{"compound": "amorphous InGaZnO4 of low density (4.75 g/cm³)", "system": "O atom (bonded to 2 Ga and 1 Zn; 3.38 Å from the defect) at an O vacancy (charge 0; the missing O was bonded to 3 In; nearest metals In at 1.8 Å, In at 1.9 Å, In at 2.3 Å, Ga at 3.2 Å and Zn at 3.6 Å)", "method": "DFT-r2SCAN", "remark": "not checked against measurements; a learned potential made the glass; with the core hole its sign may differ", "initial-state O 1s binding-energy shift (relative to its element's mean in the defect-free film) [eV]": 0.27, "initial-state O 1s binding-energy shift (relative to the same atom without the defect) [eV]": 0.04}